First-principles data

compound; space group; system; method; result
Li2RuO3; C2/m; -; DFT-r2SCAN; E_f -1.74 eV/atom
C6H4INO2; P-1, no. 2; pressurized to 1.5 GPa; r2SCAN+D3(BJ)-ATM; direction-averaged hole mass mh (harmonic mean) 1.409 m₀
Cr5W2; I4/mmm; -; DFT-r2SCAN; electronic DOS in a window of about ±0.2 eV centered on the Fermi energy 0.655 states/eV per atom
NpNi2Si2; I4/mmm; -; DFT-HSE06; magnetic moment per atom 0.04 Bohr magnetons per atom